DFT results

Task: estimate the r²SCAN result for ThCs$_2$I$_6$(111) surface (space group Fm-3m, No. 225) (6.9 Å thick).
Answer: surface energy 0.05 J m⁻²

Q: What does GGA-PBEsol give for the Al<sub>2</sub>AsBi (1 1 0) surface (space group I-42d, no. 122) (6.4 Å thick film)?
A: The surface energy is 0.63 J m⁻².

Task: estimate the r²SCAN result for the VW<sub>2</sub>CN<sub>2</sub> (11-20) surface (space group P-6m2, no. 187) (4.3 Å thick film).
Answer: surface energy 3.48 J m⁻²

Q: What does r²SCAN give for the Mg<sub>2</sub>La<sub>3</sub>Ag (1 1 0) surface (space group P4/mmm, no. 123) (11.0 Å thick film)?
A: The surface energy is 0.85 J m⁻².

Task: estimate the HISS result for the FeCo<sub>4</sub>Ni<sub>4</sub> (0 0 1) surface (space group I4/mmm, no. 139) (5.2 Å thick film) (remark: doubtful: it includes the strain energy of another functional's geometry).
Answer: surface energy 1.16 J m⁻²

Q: What does LDA give for the Sr<sub>5</sub>S<sub>4</sub>Se (1 0 0) surface (space group C2/m, no. 12) (6.1 Å thick film) (remark: doubtful: it includes the strain energy of another functional's geometry)?
A: The surface energy is 1.33 J m⁻².

Q: What does GGA-PBEsol give for the Ti<sub>4</sub>CuGa<sub>5</sub> (1 1 0) surface (space group P4/m, no. 83) (17.5 Å thick film)?
A: The surface energy is 2.20 J m⁻².

Task: estimate the vdW-DF-C09 result for the YWN<sub>3</sub> (0 1 0) surface (space group Ama2, no. 40) (7.2 Å thick film) (remark: doubtful: it includes the strain energy of another functional's geometry).
Answer: surface energy 1.29 J m⁻²